DFT results

- the gas-phase dissociation HfF3(OH)⁻ → HfF3 + OH⁻: ωB97M-V//ωB97X-D3(BJ) (remark: not checked against measurements) dissociation energy at 0 K 4.10 eV
- gas-phase unimolecular decomposition of the OBr<sub>2</sub> cation to BrO + Br⁺: ωB97M-V//ωB97X-D3(BJ) (remark: not checked against measurements) dissociation energy at 0 K 2.83 eV